amorphous SiO2 surface with an OH density of 4.1 nm⁻², bis(ethylbenzene)molybdenum adsorbed on a full inhibitor layer of (dimethylamino)trimethylsilane (bound by SiMe3(NMe2) + H* → SiC3H9* + C2H7N; 2.8 per nm²), 1.45 nm² periodic slab model by transition-state theory on r²SCAN+rVV10 (remark: not checked against measurements; one patch of a glass that a learned potential made; the slab has a lower form; with estimated vibrations) -> Arrhenius activation energy of molecular desorption at 250 °C 0.61 eV, log10 of the attempt frequency for molecular desorption in s⁻¹ at 250 °C 18.4, log10 k_des (k_des in s⁻¹) for desorption of the intact molecule at 150 °C 11.2, log10 k_des (k_des in s⁻¹) for desorption of the intact molecule at 250 °C 12.6